{"compound": "missing O atom with H added, near the boundary of amorphous La2O3 on amorphous SiO2", "system": "in the amorphous La2O3, 2.4 Å away from interface 1", "method": "DFT-HSE06", "remark": "one site in one model; a lower structure may be missing; the passivant doesn't stay bonded at the defect; an unsure charge correction; its depth differs with its charge; includes a wider rearrangement of the stack; not checked against measurements", "binding energy (positive if bound) relative to interstitial H 5.5 Å into the amorphous La2O3 (Fermi level at mid-gap of amorphous La2O3) [eV]": 0.23}